Computed values

| formula | space group | method | net magnetization [μ_B/atom] |
|---|---|---|---|
| VMnRb$_2$O$_4$ | I$\bar{4}$, no. 82 | r2SCAN meta-GGA | 0.50 |
| Sc$_2$BaOF$_6$ | P4/mbm, no. 127 | r2SCAN meta-GGA | 0.00 |
| CsI | Imma | GGA-PBE | 0.00 |
| Bi$_2$K$_3$O$_2$F$_5$ | Cmc2$_1$, no. 36 | r2SCAN meta-GGA | 0.00 |
| NiYTe | P4/nmm, no. 129 | GGA-PBE | 0.00 |
| Zr5Cu3 | P63/mcm | r2SCAN meta-GGA | 0.17 |
| YCl$_3$ (yttrium trichloride) | P6$_3$/m, no. 176 | r2SCAN+D4 | 0.00 |
| Cr$_2$Ba$_4$S$_4$I$_5$ | I4/m, no. 87 | r2SCAN+rVV10 | 0.00 |
| Ti7Sb | Pm-3 | GGA-PBE | 0.00 |
| SrSiN2 | I-42d | r2SCAN+rVV10 | 0.00 |
| natisite-type lithium titanosilicate | - | GGA-PBE | 0.00 |
| CsNa2Li(N3)4 | C2 | r2SCAN meta-GGA | 0.00 |